Simulation summary

| formula | case | functional | remark | ¹⁷O C_Q [MHz] |
|---|---|---|---|---|
| a-InGaZnO4 obtained at a quenching rate of 270 K ps⁻¹ | O atom (bonded to 2 In, 1 Ga and 1 Zn at 1.91 to 2.30 Å), pristine, quenched model 1 | HSE06 on r2SCAN geometries | such values missed their lab check; a learned potential made the glass | -2.55 |